r²SCAN+rVV10 run on LiRuIF5 [P-1] finished: average volume per atom = 15.8 Å³ per atom
r²SCAN+rVV10 run on Cs2SrICl3 [P4/nmm] finished: calculated minimum direct band gap = 4.61 eV